Simulation summary

r2SCAN meta-GGA predicts that the Mn2Rh3Ge(010) surface [Cmmm] (6.4 Å film) has an E_vac − EF of 4.56 eV. r2SCAN meta-GGA predicts that a (101) slab of Ca2LaAu2 (about 8 Å thick (on the ordered crystal's own axes)) has an E_vac − EF of 2.90 eV. DFT (PBEsol) gives the MgZrAg(100) surface [P4/nmm] (11.5 Å film) an E_vac − EF of 3.58 eV. mBEEF gives the Pd4Ge(100) surface [Cmmm] (8.0 Å film) an E_vac − EF of 4.64 eV. vdW-DF3-opt1 gives the Sr2CaIr(010) surface [Pnma] (4.8 Å film) an E_vac − EF of 2.76 eV. r2SCAN meta-GGA predicts that the Zr4CoPt(101) surface [P4/mcc] (4.1 Å film) has an E_vac − EF of 3.48 eV. HSE06 hybrid DFT predicts that a (100) slab of Ba2Ag (about 12 Å thick, with Cu for the outermost Ag) has an E_vac − EF of 2.60 eV. rev-vdW-DF2 gives a freestanding sheet of NbNiTe5 [Cmcm] (1 layer) an E_vac − EF of 4.80 eV. DFT (PBEsol) predicts that the LaRhNiSnAs(100) surface [P4/nmm] (12.8 Å film) has an E_vac − EF of 3.93 eV. DFT (PBEsol) gives a (100) slab of PtSi (about 8 Å thick, with Al for the outermost Si) an E_vac − EF of 4.37 eV. r2SCAN meta-GGA gives the WCo3Al2(101) surface [P4/mmm] (5.3 Å film) an E_vac − EF of 4.07 eV. HSE06 hybrid DFT gives the Nb5Ni(010) surface [Cmmm] (13.2 Å film) an E_vac − EF of 4.49 eV.